DFT results

formula  symmetry  theory  result
Ba3BiHf2O9  P-3m1  r²SCAN  magnitude of the Hf quadrupole coupling constant 82.2 MHz; highest NQR transition frequency for Hf 17.6 MHz
tantalum tungsten oxide Ta<sub>2</sub>WO<sub>6</sub>  P4<sub>2</sub>/mnm  r2SCAN+U  conduction-band effective mass parallel to the ab plane 1.1 m0; electron effective mass along [001] 1.1 m0
sodium chromium fluoride Na<sub>3</sub>Cr<sub>4</sub>F<sub>12</sub>  R-3  r2SCAN+U shifted to the HSE06 gap  refractive index perpendicular to the c axis at 589 nm 1.90; refractive index along the c axis at 589 nm 1.89
C<sub>12</sub>H<sub>15</sub>N<sub>3</sub>S<sub>2</sub>  Cc  r2SCAN+rVV10  hydrostatic pressure coefficient of the energy gap -16.1 meV/GPa; calculated derivative of the band gap with respect to ln V 0.19 eV; calculated a<sub>V</sub> (lowest direct gap) 0.10 eV; bulk modulus (K) 11.6 GPa
radium magnesium arsenide RaMg<sub>2</sub>As<sub>2</sub>  P-3m1  r2SCAN+rVV10  ΔH<sub>f</sub> -1.08 eV atom⁻¹
Ba<sub>2</sub>Pt<sub>3</sub>AgGa<sub>4</sub> intermetallic  P-4m2  r²SCAN  Ga 4s orbital occupancy per atom 1.4; gallium 4s band centre (filled states only, Fermi level at zero) -6.32 eV; Ga 4p orbital occupancy per atom 2.3; gallium 4p band centre (filled states only, Fermi level at zero) -3.04 eV
C<sub>6</sub>H<sub>7</sub>O<sub>3</sub>F  P1  r2SCAN+rVV10  main component V<sub>zz</sub> of the EFG tensor at F 27.4 ×10²¹ V/m²; F-site field-gradient asymmetry parameter 0.11
sodium cobalt hafnium fluoride Na<sub>2</sub>CoHfF<sub>8</sub>  Cmmm  HSE  calculated bandgap 5.03 eV
K2AgSnCl8  P-1  r2SCAN+rVV10  net magnetic moment μ 0.00 μB per atom
lead copper plutonium oxide Pb<sub>2</sub>CuPuO<sub>8</sub>  C2/m  r2SCAN+U  calculated bandgap 0.90 eV
HfIrPdGa  F-43m  r²SCAN  calculated bandgap 0.00 eV
ordered W<sub>5</sub>Ge<sub>0.5</sub>Si<sub>2.5</sub>  I422  r²SCAN  average net Bader charge per W atom 0.31 e; average net Bader charge per Ge atom -0.71 e; average net Bader charge per Si atom -0.47 e
NaYbP<sub>2</sub>S<sub>6</sub>  P-1  r2SCAN+rVV10  modulus of the Yb atomic spin moment with SO coupling 0.15 μ_B; total spin moment M<sub>spin</sub> with spin–orbit coupling (SOC) 0.11 μB per formula unit
C<sub>4</sub>H<sub>10</sub>CaN<sub>2</sub>O<sub>5</sub>  P-1  r2SCAN+rVV10  calculated E<sub>g</sub> (direct) 5.10 eV
Ba<sub>3</sub>Se<sub>4</sub>I<sub>2</sub>  C2/c  r2SCAN+rVV10  incompressibility 31 GPa
lithium yttrium protactinium selenide Li<sub>2</sub>Y<sub>2</sub>PaSe<sub>6</sub>  C2/m  r2SCAN+rVV10 shifted to the HSE06 gap  long-wavelength index of refraction 2.40; high-frequency dielectric constant ε<sub>∞</sub> 5.78; refractive index at 589 nm 2.62; optical anisotropy Δn in the long-wavelength limit 0.154; birefringence (λ = 589 nm) 0.282; threshold energy for direct absorption of 1 per micrometer 1.88 eV